First-principles data

| crystal | case | functional | remark | E_b (positive = bound) vs. H_i at 5.1 Å depth in GaN, E_F = E_CBM of GaN [eV] |
|---|---|---|---|---|
| C on Ga's site with added H near the interface of Al2O3 on GaN(0001) | Al₂O₃/GaN interface 1, gallium-polar (0001) orientation of the GaN, 1.3 Å into the GaN | r²SCAN | one site in one model; not checked against measurements | 3.59 |